First-principles data

Ag2F3 (space group C2/c)
functional: r²SCAN
shear modulus: 12.1 GPa
elastic modulus: 33.8 GPa
Poisson ratio (ν): 0.39
density: 6.20 g/cm³
bulk modulus: 40.7 GPa
universal anisotropy index A^U: 2.4

Pt5Be4Zn (space group P4/mmm)
functional: r²SCAN
unscreened Drude plasma energy: 6.68 eV
minimum Drude plasma frequency over polarization directions: 6.26 eV
lowest plasmon frequency: 22.46 eV
−Re(ε)/Im(ε) at a wavelength of 633 nm: 0.34
percentage of solar radiation absorbed by an opaque slab: 36 %
visible transmittance T_vis at a film thickness of 10 nm: 29 %

AcCsF4 (space group P4/mmm)
functional: r²SCAN
avg. Bader charge (Cs): 0.92 e
avg. Bader charge (Ac): 2.48 e
avg. Bader charge (F): -0.85 e

Sn5AsSe4 (space group I4/m)
functional: r2SCAN+rVV10
ρ × λ (worst axis): 27.9 ×10⁻¹⁶ Ω m²

Sn4CuPdBa2 (space group Amm2)
functional: r²SCAN
g(E_F): 0.42 per eV per atom

inverse spinel TiMg2O4 (space group Imma)
functional: r²SCAN
Ti 3d orbital occupancy per atom: 1.9
occupied Ti 3d band center relative to the valence band maximum: -2.95 eV
O 2p orbital occupancy per atom: 5.2
occupied O 2p band center relative to the valence band maximum: -1.89 eV

SnMg2K4Ge (space group Amm2)
functional: r²SCAN
E_hull: 23 meV atom⁻¹
cohesive energy E_c: 1.95 eV atom⁻¹
density: 2.22 g/cm³
formation energy per atom including spin-orbit coupling: -0.203 eV atom⁻¹

MnW5V6 (space group Immm)
functional: r²SCAN
enthalpy of formation: -0.07 eV atom⁻¹

CuNiGeS4 (space group Imma)
functional: r²SCAN
m(Cu): -0.04 Bohr magnetons
m(Ni): 0.90 Bohr magnetons

SnMg2SiN4 (space group I-42m)
functional: r²SCAN
m_h* (ab plane): 1.0 m₀

In2CdCu2Se5 (space group Cm)
functional: r2SCAN+rVV10
elastic stiffness C44: 27.0 GPa
elastic stiffness C55: 25.8 GPa
elastic stiffness C66: 13.1 GPa
elastic stiffness C15: -3.7 GPa
elastic stiffness C25: -4.4 GPa
elastic stiffness C35: 8.7 GPa

C22H16F6N4O8S2U (space group P-1)
functional: r2SCAN+rVV10
N 2p orbital occupancy per atom: 3.5
occupied N 2p band center relative to the valence band maximum: -4.05 eV
H 1s orbital occupancy per atom: 0.7
occupied H 1s band center relative to the valence band maximum: -5.73 eV
U 6d orbital occupancy per atom: 1.8
occupied U 6d band center relative to the valence band maximum: -3.67 eV

Ir2Rh3La2B4 (space group Fmmm)
functional: r²SCAN
ε_2 at 3 eV excluding the intraband (Drude) term: 12
ε_2 at 5 eV excluding the intraband (Drude) term: 9.9

Al3Au2NiZr2Hf (space group Amm2)
functional: r²SCAN
Bader volume averaged over Hf sites: 14.4 Å^3
Bader volume averaged over Zr sites: 14.4 Å^3
Bader volume averaged over Ni sites: 24.9 Å^3
Bader volume averaged over Au sites: 29.7 Å^3
Bader volume averaged over Al sites: 10.0 Å^3

MgFeC2O6 (space group P-1)
functional: r2SCAN+U
hole eff. mass (23° from [101]): 45 m₀

Sn2Pd4Ba (space group I4/mcm)
functional: r²SCAN
ρ × λ (worst axis): 20.6 ×10⁻¹⁶ Ω m²

SrCeAs2 (space group P63/mmc)
functional: r2SCAN+rVV10
density of states effective mass for electrons: 22 m₀
effective density of states in the conduction band at 300 K: 2.5e+21 cm⁻³
energy of the next conduction band above the lowest one: 0.00 eV
effective hole mass: 1.4 m₀
hole DOS effective mass: 5.6 m₀
valence band effective density of states N_v at 300 K: 3.3e+20 cm⁻³

AmFeI6 (space group C2/m)
functional: r2SCAN+U+rVV10
occupied I 5p band centre relative to E_F: -1.77 eV

Fe(SO4)2 (space group C2/m)
functional: HSE06
maximum absolute local magnetic moment on Fe (atomic-sphere integration): 4.09 Bohr magnetons
maximum absolute local magnetic moment on O (atomic-sphere integration): 0.27 Bohr magnetons

YMg4S5 (space group I4/mmm)
functional: r²SCAN
CIELAB lightness: 39
color coordinate a*: -3
CIE 1976 b* coordinate: -12
CIELAB chroma C*: 12

Mn3W2Si (space group P6_3/mmc)
functional: r²SCAN
principal EFG component V_zz at the W site: -8.59 ×10²¹ V/m²
tungsten electric field gradient (EFG) asymmetry parameter: 0.00
principal EFG component V_zz at the Mn site: -2.62 ×10²¹ V/m²
manganese electric field gradient (EFG) asymmetry parameter: 0.20
magnitude of the Mn quadrupole coupling constant: 20.9 MHz
highest-frequency Mn NQR line: 6.22 MHz

FeRu2Ir9 (space group P4/mmm)
functional: r2SCAN with spin–orbit coupling
magnetocrystalline anisotropy energy per unit volume: 1.40 MJ/m³
magnetocrystalline anisotropy energy: 1.5 meV per magnetic atom

AgPd3Zr8 (space group P4/mmm)
functional: r²SCAN
Zr 4d orbital occupancy per atom: 3.0
occupied Zr 4d band centre relative to E_F: -1.66 eV
Pd 4d orbital occupancy per atom: 9.2
occupied Pd 4d band centre relative to E_F: -3.83 eV
Ag 4d orbital occupancy per atom: 9.7
occupied Ag 4d band centre relative to E_F: -5.35 eV

GaY6Si2 (space group Immm)
functional: r²SCAN
spectral reflectance R(λ) at 450 nm: 49 %
spectral reflectance R(λ) at 550 nm: 49 %
spectral reflectance R(λ) at 633 nm: 52 %
spectral reflectance R(λ) at 650 nm: 53 %